Computed values

DFT-r2SCAN predicts that zinc blende tantalum monocarbide has a K0 of 237 GPa. In the lab, TaC (Fm-3m) shows a bulk modulus of 330 GPa.